With r2SCAN+rVV10, we obtain for a surface Si atom (bonded to H and 2 Si, and to Al of the adsorbate; 0.2 Å above the adsorbate-free surface's top heavy atom) beside reacted AlMe2(OiPr) (inserted into a surface Si-Si bond) on Si(100)-(2×1), with one H on each dimer atom (coverage 0.85 per nm²) (remark: other products may be lower) a d(Si–H) of 1.51 Å, a Si–Si bond length of 2.35 Å and a bond length between surface Si and adsorbate Al of 2.50 Å.
With r2SCAN+rVV10, we obtain for a Si atom (in ClH2Si; bonded to 2 H and Cl, and to O of the surface) of reacted SiH2Cl2 (split into ClH2Si (on O and Zn) and Cl (on Ga)) on bare amorphous InGaZnO4 (coverage 0.86 per nm²) (remark: one small patch, and a learned potential made the glass; other products may be lower) a d(Si–H) of 1.47 Å, a d(Si–Cl) of 2.18 Å, a bond length between adsorbate Si and surface O of 1.59 Å and a height h above the top non-H atom of the adsorbate-free slab of 1.5 Å.
Calculations on a Si atom (in C4H11NSi; bonded to H and N, and to O of the surface) of the adsorbed product of the step O-SiH2(NEt2)* + H → O-SiH(NEt2)* + H2 (earlier: SiH2(NEt2)2 binds at O-H and loses NEt2 as HNEt2) on (101) surface of α-cristobalite SiO2 with a single-silanol density of 4.9 nm⁻² (adsorption density 0.61 nm⁻²) with r2SCAN+rVV10 (remark: the product may have lower forms) yield a d(Si–H) of 1.50 Å, a d(Si–N) of 1.75 Å, a bond length between adsorbate Si and surface O of 1.64 Å and a height h above the top non-H atom of the adsorbate-free slab of 1.5 Å.
With r2SCAN+rVV10, we obtain for a surface Si atom (bonded to H, 3 Co and 3 Si, and to Si of the adsorbate; 0.1 Å below the adsorbate-free surface's top heavy atom) beside reacted Si2H6 (split into SiH3 (on Co) and SiH3 (on Co and Si)) on Si-terminated bare CoSi2(111) surface (outermost trilayer Si-Co-Si) (adsorption density 0.91 nm⁻²) (remark: other products may be lower) a d(Si–H) of 1.65 Å, a shortest Si–Co bond length of 2.25 Å, a maximum Si–Co bond length of 2.29 Å, a shortest Si–Si bond of 2.56 Å, a longest Si–Si bond length of 2.61 Å and a bond distance r(Si–Si) to the adsorbate of 2.47 Å.
With r2SCAN+rVV10, we obtain for a Si atom (in SiH2; bonded to 2 H, and to O and Ir of the surface) of reacted SiH4 (split into SiH2 (on Ir and O) and 2 × H (on Ir)) on Ir(111), with a quarter layer of O in fcc hollows (2×2) (coverage 0.98 per nm²) (remark: other products may be lower) a d(Si–H) of 1.48 Å, a bond length between adsorbate Si and surface O of 1.68 Å, a bond length between adsorbate Si and surface Ir of 2.38 Å and a height h above the top non-H atom of the adsorbate-free slab of 1.0 Å.
With r2SCAN+rVV10, we obtain for a Si atom (bonded to H and 3 C) of intact adsorbed SiHMe3 on clean NiSi(010) (Pnma setting, b the shortest axis) (adsorption density 0.89 nm⁻²) (remark: the thin slab distorts; the surface is metastable, as it has a lower form) a d(Si–H) of 1.55 Å, a d(Si–C) of 1.86 Å and a height h above the top non-H atom of the adsorbate-free slab of 3.0 Å.
With r2SCAN meta-GGA, we obtain for the Si–H complex (Si_Ga–H_i) in CuAu-type In0.5Ga0.5As (layer-by-layer In/Ga ordering on (001) in place of the nearly random real alloy, charge q = 0, Cs-symmetric) a Si–H bond length at the defect (64-site supercell, single k-point) of 1.515 Å and a total spin moment m_spin of 0 μB.
With r2SCAN+rVV10, we obtain for a surface Si atom (bonded to H, 2 Si and 4 Ti; 0.1 Å above the adsorbate-free surface's top heavy atom) beside reacted SiH2(NHtBu)2 (split into C8H21N2Si (on Si and Ti) and H (on Si)) on bare (001) surface of C54-TiSi2 (adsorption density 0.64 nm⁻²) (remark: the thin slab distorts; the surface is metastable, as it has a lower form; other products may be lower) a d(Si–H) of 1.52 Å, a shortest Si–Si bond of 2.46 Å, a longest Si–Si bond length of 2.60 Å, a shortest Si–Ti bond length of 2.65 Å and a maximum Si–Ti bond length of 2.93 Å.
With r2SCAN+rVV10, we obtain for a Si atom (in Cl2HSi; bonded to H and 2 Cl, and to Ti of the surface) of reacted SiHCl3 (split into Cl2HSi (on Ti) and Cl (on Ti)) on clean TiN(100) slab (adsorption density 0.86 nm⁻²) (remark: other products may be lower) a d(Si–H) of 1.49 Å, a shortest Si–Cl bond length of 2.19 Å, a maximum Si–Cl bond length of 2.22 Å, a bond length between adsorbate Si and surface Ti of 2.62 Å and a height h above the top non-H atom of the adsorbate-free slab of 2.4 Å.
Calculations on a surface Si atom (bonded to H and 3 N; 0.2 Å below the adsorbate-free surface's top heavy atom; one of 2 alike) beside reacted SiH4 (split into SiH3 (on N and Si) and H (on Si)) on bare (0001)-oriented β-Si3N4 surface (adsorption density 0.67 nm⁻²) with r2SCAN+rVV10 (remark: the surface is metastable, as it has a lower form; other products may be lower) yield a d(Si–H) of 1.46 Å, a shortest Si–N bond length of 1.73 Å and a maximum Si–N bond length of 1.79 Å.
Calculations on a Si atom (in ClH2Si; bonded to 2 H and Cl, and to Si of the surface) of the adsorbed product of the step Si-H* + SiH2Cl2 → Si-SiH2Cl* + HCl on Si0.5Ge0.5(100)(2×1) surface with one hydrogen atom bonded to each end of every dimer (adsorption density 0.82 nm⁻²) with r2SCAN+rVV10 (remark: one random arrangement of the alloy; the product may have lower forms) yield a d(Si–H) of 1.48 Å, a d(Si–Cl) of 2.07 Å, an adsorbate–surface Si–Si bond length of 2.33 Å and a height h above the top non-H atom of the adsorbate-free slab of 2.1 Å.
Calculations on a Si atom (in H4NSi3; bonded to H and N, and to 2 Ru and Al of the surface) of reacted trisilylamine (split into H4NSi3 (on Al and Ru) and 5 × H (on Ru)) on clean RuAl(110) slab (adsorption density 1.00 nm⁻²) with r2SCAN+rVV10 (remark: other products may be lower) yield a d(Si–H) of 1.49 Å, a d(Si–N) of 1.77 Å, a shortest Si–Ru_surf bond distance of 2.35 Å, a max. Si-Ru bond length (adsorbate-substrate) of 2.43 Å, a bond length between adsorbate Si and surface Al of 2.68 Å and a height h above the top non-H atom of the adsorbate-free slab of 1.9 Å.
Calculations on a Si atom (in SiH; bonded to H, and to 4 Mo of the surface) of reacted SiH4 (split into SiH (on Mo) and 3 × H (on Mo)) on pristine Mo(110) (adsorption density 0.89 nm⁻²) with r2SCAN+rVV10 (remark: other products may be lower) yield a d(Si–H) of 1.49 Å, a shortest Si–Mo_surf bond distance of 2.41 Å, a max. Si-Mo bond length (adsorbate-substrate) of 2.96 Å and a height h above the top non-H atom of the adsorbate-free slab of 1.8 Å.
With r2SCAN+rVV10, we obtain for a Si atom (in SiH; bonded to H, and to 3 O of the surface) of reacted SiH2I2 (split into SiH (on O), H (on Al) and 2 × I (on Al)) on bare α-Al2O3(0001) (coverage 0.73 per nm²) (remark: other products may be lower) a d(Si–H) of 1.46 Å, a shortest Si–O_surf bond distance of 1.64 Å, a max. Si-O bond length (adsorbate-substrate) of 1.65 Å and a height h above the top non-H atom of the adsorbate-free slab of 0.8 Å.
Calculations on a Si atom (bonded to 3 H and Cl) of gaseous chlorosilane (SiH3Cl) (single molecule in vacuum) with r2SCAN+rVV10 yield a d(Si–H) of 1.48 Å and a d(Si–Cl) of 2.05 Å.
With r2SCAN+rVV10, we obtain for a Si atom (bonded to H and 3 C) of intact adsorbed SiHMe3 on HfO2 (amorphous, 6.7 surface OH per nm²) (adsorption density 0.84 nm⁻²) (remark: one small patch, and a learned potential made the glass) a d(Si–H) of 1.50 Å, a shortest Si–C bond length of 1.86 Å, a maximum Si–C bond length of 1.87 Å and a height h above the top non-H atom of the adsorbate-free slab of -0.2 Å.